- tetragonal titanium aluminide (P4/mmm, tetragonal), diffusion of interstitial Br: r²SCAN (remark: not checked against measurements; run without spin, though r2SCAN would give the crystal moments) Em (3D diffusion, without ZPE) 1.72 eV, ZPE-corrected migration barrier for 3D diffusion 1.70 eV
- α-gallium nitride, Be_{Ga}–Mg_{Ga}, charge -1, spin 1/2, about C1 symmetry, nucleus: Be with 4 N at 1.79 to 1.83 Å, part of the defect, 1.83 Å from the atom with the most spin: PBEsol on HSE06 geometries isotropic part of the beryllium-9 hyperfine coupling tensor 2.55 MHz, ⁹Be dipolar HFC constant A_dip (A∥ = A_iso + 2A_dip) -0.50 MHz, ⁹Be nuclear quadrupolar coupling constant CQ 0.32 MHz, atomic spin population (Voronoi partitioning) 0.001 electrons
- interstitial H near the interface of amorphous SiO2 on monolayer MoS2, 0.4 Å into the monolayer MoS2 from interface 1, bonded to 1 O at charge +1, bonded to 1 H at charge -1: HISS (remark: one site in one model; a metastable level in HSE06; the defect moves or rebonds away from this site; its depth differs with its charge; the same calculation in HSE06 missed its lab check) Et − EV (0/-1, ML MoS₂) 1.87 eV
- gas-phase oxidative addition CuCp + SiH2Cl2 → CuH(SiHCl2)Cp: transition-state theory with Eckart tunneling on r²SCAN-D4//ωB97X-D3(BJ) (remark: the same calculation in ωB97M-V missed its lab check on rates; part of the path wasn't followed, so the barrier may be higher; needs a change of spin, so may be far slower; may be far slower at low pressure; a path in another spin may be far faster) log10 of the HPL rate coefficient (cm³ molecule⁻¹ s⁻¹) on the triplet PES at 100 °C -26.5, log10 of the HPL rate coefficient (cm³ molecule⁻¹ s⁻¹) on the triplet PES at 200 °C -23.6, log10 of the HPL rate coefficient (cm³ molecule⁻¹ s⁻¹) on the triplet PES at 300 °C -21.7, log10 of the HPL rate coefficient (cm³ molecule⁻¹ s⁻¹) on the triplet PES at 400 °C -20.4
- Si2ON2 (Cmc21), Li on Si's site: r²SCAN with HSE06 band edges (remark: an unsure finite-size correction; the host's gap may be too narrow; the carriers probably lie mostly on the host's atoms) charge-state transition level (3+/+) referenced to the VBM 0.63 eV
- H-passivated Si(100)-(2×1), each dimer atom bonded to one H, reaction Si-H* + MnCp2 → Si-Mn(C5H5)* + CpH (ligand exchange on a hydrogen-ended surface), 1.18 nm² surface cell: rev-vdW-DF2//r²SCAN+rVV10 (remark: not checked against measurements; a higher saddle may lie on the way; a spin crossing wasn't calculated; its electronic state is in doubt; the path was followed in a higher electronic state; the saddle covers only a later part of the step; the saddle covers only part of the step) reverse barrier from the adsorbed products 0.47 eV
- initially clean ZrN(100) after adsorption of 14.3 F atoms per nm², reaction 1/2 F2(g) → F(surface), 0.84 nm² surface cell: RPBE//r²SCAN+rVV10 (remark: not checked against measurements; a rebuilt layer, which a real surface needn't reach; the slab may be too thin) mean reaction energy between zero coverage and this coverage -4.12 eV, mean differential reaction energy over the coverage step from 9.5 per nm² to this coverage -3.59 eV
- a-GaZnO (Ga:Zn = 5:1), O atom (bonded to 2 Ga and 2 Zn; 3.83 Å from the defect) at an O vacancy holding one H (charge +1; as H on metal; the missing O was bonded to 3 Ga; nearest metals Ga at 1.6 Å, Ga at 1.9 Å, Ga at 3.0 Å, Ga at 3.2 Å and Ga at 3.6 Å): HSE06 on r²SCAN geometries (remark: such values missed their lab check; a learned potential made the glass; includes a lasting rearrangement of the glass) oxygen-17 quadrupolar coupling C_Q 4.34 MHz
- diamond (111) face with all other surface sites capped by H atoms, reaction H(g) + NH2* → NH* + H2(g) (abstraction by a radical) at a surface C atom, with an H-terminated C neighbour, 0.88 nm² supercell: transition-state theory on RPBE//r²SCAN+rVV10 (remark: r2SCAN+rVV10 missed its lab check on barriers) log10 r (r in s⁻¹ per free site), from the gas phase at 1 Torr and 700 °C 4.0, log10 r (r in s⁻¹ per free site), from the gas phase at 1 Torr and 900 °C 4.2, log10 r (r in s⁻¹ per free site), from the gas phase at 1 Torr and 1100 °C 4.4
- polar tetragonal (P4mm) PbTiO₃(001) slab between the (001) faces of two short-circuited gold electrodes, film of 16 cation planes, TiO₂ (bottom) and PbO (top) terminations, fcc Au electrodes coherently strained to the film, sharp interfaces, monodomain, spontaneously switched from P down to P up: r²SCAN+rVV10 (remark: not checked against measurements) bulk value of the average out-of-plane cation–anion polar shift 0.41 Å
- bare Mo(110), band of the symmetric Co-C stretch of CH bonded to two C and Co (one mode per cell) at the reacting site after the step CoCp(CO)2 → Co(C5H5)(CO)* + CO*, 1.1 nm² cell: r²SCAN+rVV10 (remark: the product may have lower forms) mean internuclear distance r of the bonds taking part in the stretch 2.073 Å, Cartesian interatomic force constant along the bond 5.0 eV/Å², portion of the band attributable to the stated motion 62 %
- non-crystalline Al₂O₃, one triplet O2 molecule, static, min.-energy site, 1 cell, d(center–nearest atom) = 2.36 Å in pristine glass, min. contact d(O···Al) = 2.37 Å: r²SCAN+rVV10 (remark: a learned potential made the glass; the search can miss sites where the gas takes an electron or reacts) highest harmonic frequency from the guest-only partial Hessian 1570 cm-1, 2nd highest harmonic eigenfrequency of the guest with the glass immobilised 280 cm-1, ω_harm of the guest (3rd highest mode, fixed host) 200 cm-1, 4th highest harmonic normal-mode frequency of the gas species with the glass network fixed 180 cm-1, 5th highest harmonic normal-mode frequency of the gas species with the glass network fixed 150 cm-1, 6th highest harmonic normal-mode frequency of the gas species with the glass network fixed 110 cm-1
- amorphous In-Ga-Zn-O (In:Ga:Zn = 4:1:1), In atom (with a share of the trapped electrons; neighbours O at 2.17, 2.20, 2.23 and 2.37 Å; nearest metal In at 2.81 Å; 2.63 Å from the defect) at interstitial H (charge -1; as a hydroxyl; nearest metals In at 2.6 Å, In at 2.6 Å, In at 2.7 Å, Ga at 3.1 Å and In at 3.1 Å): LAK on r²SCAN geometries (remark: such values missed their lab check, which had only other elements; a learned potential made the glass; metals trap two of the electrons, and in HSE06 such forms are almost never as stable as charge +1; includes a lasting rearrangement of the glass) ¹¹⁵In C_Q -277 MHz, η (EFG) 0.68
- 2H-WSe2 (P63/mmc), P on Se's site next to a vacancy of Se, 2H polytype, at the measured lattice, charge -1, C1 symmetry, local vibrational mode: the highest of 3: RPBE harmonic vibrational frequency 368 cm-1
- gas-phase ligand exchange PtH2(MeCp)(CH3) + AlH3 → PtH3(MeCp) + AlH2(CH3): ωB97M-V//ωB97X-D3(BJ) (remark: not checked against measurements; part of the path wasn't followed, so the barrier may be higher) 298 K enthalpy of the transition structure for elementary step 2 of 2 on the singlet PES relative to infinitely separated reactants -17.9 kJ mol⁻¹
- cubic AlZr₃ (Pm3̄m, cubic), added Zr atom, occupying an Al site after displacing its Al atom: r²SCAN (remark: a host atom left its site as it relaxed) ΔV_rel, 216-site supercell 36.3 Å3, distance from the point-defect atom to the closest aluminum atom 3.04 Å